{"compound": "HfB2", "space_group": "P6/mmm", "system": "interstitial Cl, another low site, Cl next to 1 B and 3 Hf, 1.28 Å from the nearest ideal B site", "method": "r²SCAN", "Cl Bader charge [e]": -1.12, "V_Bader(Cl) [Å³]": 12.3}
{"compound": "Al2Ti", "space_group": "Cmmm, #65", "system": "N–vacancy defect pair (N_i–v_Al), Al(4j) vacancy, axes chosen with b > a", "method": "PBEsol + defect scattering theory", "remark": "not checked against measurements", "orientationally averaged specific residual resistivity (dilute limit) [μΩ cm per at.%]": 33.2}